First-principles data

formula & space group & theory & average distance d$_{avg}$ from Nb to the 8 nearest atoms [Å] \\
\hline
Ru$_{3}$NbTa & Cmcm, No. 63 & r2SCAN & 2.688 \\